DFT results

Formula  Space group  System  Functional  Remark  Result
orthorhombic Ta$_{6}$Mo$_{5}$Ir  Immm  -  r2SCAN  -  iridium electric field gradient (V$_{zz}$) 2.68 ×10²¹ V/m²; η of the EFG at Ir 0.03; size of the Ir NMR quadrupolar coupling C$_{Q}$ 52.8 MHz; highest nuclear quadrupole resonance frequency of iridium 26.4 MHz
HfZrO$_{4}$ (HZO)  Cmmm  electrons in the conduction band  PBEsol on HSE06 bands with spin–orbit coupling  The power factor isn't converged with the carriers' mesh of wavevectors  ħω_max 96 meV